compound  system  theory  remark  vertical PL energy, valence band hole captured by the defect at q = +1 [eV]
baddeleyite-type HfO₂  nitrogen–hydrogen defect pair (Nᵢ–Hᵢ), net spin 0 μB at charge +2 and 1 μB at charge +1, in a metastable form at charge +1  DD-r2SCAN  one charge is never the lowest (negative U); the host also self-traps holes; such values missed their lab check  4.32